Calculated properties

- ordered In0.25Al0.75Sb [Amm2]: PBEsol V/N 30.4 Å³/atom
- Pb2ZrSrO7 [C2]: r2SCAN (remark: doubtful) ⟨ε∞⟩ 5.566, n_avg (long-wavelength limit, mean over directions) 2.359
- Mg2Ge4TeS2Se3 [Cm]: r²SCANh+SOC (remark: doubtful: it includes the strain energy of another functional's geometry) E_mix (ref. Mg2Ge4S3Se3 and Mg2Ge4Te3Se3, both Cm) 10.20 meV per atom
- ZrSn3Se8 [P-3m1]: HSE06 CBM effective mass 0.49 m_e
- Ag2Hf [P4/nmm]: BLYP (remark: without LO-TO splitting) highest optical phonon frequency at Γ 154 1/cm
- TiV5C4N2 [C2]: SOGGA11 ΔEf -0.90 eV atom⁻¹
- TlAgSe2 [R-3m], +2.4% biaxial strain parallel to (11-20): WC (remark: doubtful) energy relative to the unstrained structure 6.789 meV per atom
- TiGe [Cmcm]: HSE06 lowest zone-centre optic mode frequency (negative when imaginary) 110.5 1/cm
- Sc3RbK2S6 [Cm]: r2SCAN ΔEf -2.03 eV atom⁻¹
- Al2Sc6NO [Fm-3m]: SevenNet-0 (machine-learned potential) longitudinal sound speed in the polycrystalline material 6.761 km s⁻¹, transverse elastic wave velocity in the polycrystal 3.814 km s⁻¹, Debye characteristic temperature from elastic data 488.5 K
- ordered Mg0.5Zn0.5O [R3m], at a pressure of 5 GPa: r2SCAN volume change -3.303 %
- GaMoN2 [P3m1]: PET-MAD-S 1.6 (machine-learned potential) ΔEf -0.32 eV atom⁻¹